When K2AlRhSeS3 (Cm) (1 + 1 superlattice) is calculated with r2SCAN meta-GGA (remark: doubtful), the directionally averaged hole effective mass (harmonic mean) is 1.213 mₑ. We ran r2SCAN meta-GGA on tetragonal Al$_2$S$_2$Te (I4$_1$md, #109) and found that its directionally averaged hole effective mass (harmonic mean) is 1.757 mₑ and its optical transition energy (median) is 6.305 eV. We ran GGA-PBEsol on CaC2-type BaO$_2$ (remark: doubtful: it relaxed to a cell whose proportions differ from the given one's by over 8%) and found that its directionally averaged hole effective mass (harmonic mean) is 2.812 mₑ. When hexagonal CCuNSe (P6$_3$mc, #186) is calculated with r2SCAN meta-GGA, the directionally averaged hole effective mass (harmonic mean) is 0.581 mₑ. We ran mBJ on tetragonal ordered YTa$_{0.5}$Nb$_{0.5}$O$_4$ (I$\bar{4}$, #82) (1/1 SL) and found that its directionally averaged hole effective mass (harmonic mean) is 2.376 mₑ and its optical transition energy (median) is 9.404 eV. When wurtzite GaAs (P63mc) is calculated with r2SCAN meta-GGA, the directionally averaged hole effective mass (harmonic mean) is 0.142 mₑ. As measured, GaAs (F-43m) has a hole mass of 0.45 m_e (valence band mass). When AlVO4 (Fd-3m) is calculated with GGA-PBEsol, the directionally averaged hole effective mass (harmonic mean) is 1.411 mₑ. When orthorhombic Pt$_3$Rb$_2$S$_2$Se$_2$ (Fmm2, #42) (1/1 SL) is calculated with GGA-PBEsol, the directionally averaged hole effective mass (harmonic mean) is 0.831 mₑ and the ω$_{max}$(Γ) of the simulation cell is 348.6 cm^-1. We ran TASK on Li2TaNbO4 (P-3m1) (2 + 2 superlattice) and found that its directionally averaged hole effective mass (harmonic mean) is 0.834 mₑ. We ran r2SCAN meta-GGA on MgGeSbAs (I212121) (3 + 3 superlattice) and found that its directionally averaged hole effective mass (harmonic mean) is 0.161 mₑ. We ran HSE06 hybrid DFT on orthorhombic AsPSiZn (I2$_1$2$_1$2$_1$, #24) (1/1 SL) and found that its directionally averaged hole effective mass (harmonic mean) is 0.279 mₑ. When AgScS2 (I-42d) is calculated with TASK (remark: doubtful), the directionally averaged hole effective mass (harmonic mean) is 1.561 mₑ. We ran MGGAC on B2AsP (P-4m2) (4 + 4 superlattice) and found that its directionally averaged hole effective mass (harmonic mean) is 0.288 mₑ and its optical transition energy (median) is 6.770 eV. We ran SCAN+rVV10 on monoclinic Cl$_2$ILa (P2$_1$/m, #11) (remark: doubtful) and found that its directionally averaged hole effective mass (harmonic mean) is 1.684 mₑ. We ran r2SCAN meta-GGA on monoclinic I$_2$Pb$_3$SSe (P2/m, #10) (2/2 SL) and found that its directionally averaged hole effective mass (harmonic mean) is 0.459 mₑ. When tetragonal Ga$_2$S$_2$Se$_2$Zn (P$\bar{4}$2m, #111) (2/2 SL) is calculated with GGA-PBEsol (remark: doubtful), the directionally averaged hole effective mass (harmonic mean) is 0.753 mₑ.